Simulation summary

RPBE//r²SCAN+rVV10 run on FeCl2(10-14), reaction Fe* + 2 Cl* → Fe vacancy + FeCl2(g) at a top Fe atom (originally bonded to 5 Cl), 1.50 nm² cell (remark: not checked against measurements; includes a rearrangement of the surface; its electronic state is in doubt; the vacancy's form may be peculiar to r2SCAN+rVV10) finished: etch product desorption energy = 0.19 eV
ωB97M-V/SMD//B3LYP-D4 run on NH3-induced splitting of Si(OH)3-OSi(OH)3 (SiO2 model cluster) at its Si–O bond under aqueous conditions, 3 further explicit waters, etchant at 1 mol/L, associative path (remark: this method missed its lab check) finished: ΔG‡ at 25 °C (maximum rise in G from the reactants or any prior minimum) = 100.2 kJ/mol, per-bond log10 TST rate (rate in s⁻¹) for 1 M etchant at T = 25 °C = -4.8, Eyring log(k2/M⁻¹ s⁻¹) per bond at 25 °C and infinite dilution = -4.8
r²SCAN ΔSCF on HSE06 geometries run on Si(001) with an overlayer of SiO2, Si atom (bonded to 1 N at 1.82 Å and 3 Si at 2.35 to 2.43 Å; bonded to the added N; 5.0 Å into the Si from the interface) at N on Si's site with added H (charge 0; 3.5 Å into the Si from the interface) in a stack (remark: atoms' shifts narrowly missed their lab check; one small model of the interface; the frozen core made Si's shifts 12% too large in test molecules) finished: Si 2p binding energy minus its mean over interior atoms of the silicon without the defect = 0.96 eV
r²SCAN with spin–orbit coupling run on osmium dioxide (Pa-3, #205), r2SCAN structure finished: Sharvin conductance per unit area through the (001) plane = 0.302 ×10¹⁵ S/m², Sharvin conductance per unit area through the (110) plane = 0.317 ×10¹⁵ S/m², Sharvin conductance per unit area through the (111) plane = 0.314 ×10¹⁵ S/m²
PBEsol on r²SCAN+rVV10 geometries run on perovskite SrTiO3 with 1 Sc for Ti and 1 Nb for Ti in 8 formula units, lowest arrangement found, stress-free, space group P1, pseudocubic axes a ≤ b ≤ c (remark: not checked against measurements; functionals give different space groups) finished: ⟨Z*aa⟩ of Sr = 2.53 e, average Sr Born charge Z* parallel to b = 2.55 e, average Born effective charge of Sr along the c axis = 2.55 e, ⟨Z*aa⟩ of Ti = 6.56 e, average Ti Born charge Z* parallel to b = 6.81 e, average Born effective charge of Ti along the c axis = 6.79 e
ωB97M-V//ωB97X-D3(BJ) run on NiH2 → NiH + H (gas phase) (remark: not checked against measurements; a ground state's spin is unsure) finished: BDE at 0 K = 1.96 eV
r²SCAN+rVV10 run on amorphous Si3N4 surface with 4.3 NH2 nm⁻² and 4.3 NH nm⁻², reaction [C2H3O2]* + MoO2Cl2 → Cl* + [C2H3O2]MoO2Cl at a full inhibitor layer of acetic acid (bound by AcOH + NH2* → C2H3O2* + NH3; 4.3 per nm²), less one molecule per cell,, 1.16 nm² cell (remark: not checked against measurements; its edge-sharing tetrahedra may be unusually reactive; one patch of a glass that a learned potential made; the slab has a lower form) finished: ΔE_rxn (separated reactants → adsorbed products) = -0.04 eV, overall reaction energy, separated reactants to separated products = 0.24 eV
scalar-relativistic ωB97M-V run on free pair of neutral thallium and bismuth atoms, lowest electronic state found, relative to the separate atoms (remark: not checked against measurements) finished: interaction potential at an internuclear distance of 0.45 Å = 8601.0 eV, interaction potential at an internuclear distance of 0.5 Å = 6042.5 eV, interaction potential at an internuclear distance of 0.6 Å = 3250.3 eV, interaction potential at an internuclear distance of 0.7 Å = 1878.6 eV, interaction potential at an internuclear distance of 0.8 Å = 1127.5 eV, interaction potential at an internuclear distance of 0.9 Å = 699.5 eV